{"formula": "ordered Li3Sb0.5As0.5", "sg": "Amm2", "xc": "rev-vdW-DF2", "remark": "doubtful: it includes the strain energy of another functional's geometry", "alloy formation enthalpy from the P63/mmc parent compounds Li3Sb and Li3As [meV atom⁻¹]": 10.57}